First-principles data

- BaIn$_2$LaZn$_2$ (P$\bar{3}$m1): DFT (PBEsol) (remark: doubtful: the cell and its end members may not have kept one structure) mixing energy relative to BaLaZn$_4$ and BaLaIn$_4$ in the P6/mmm structure -55.06 meV per atom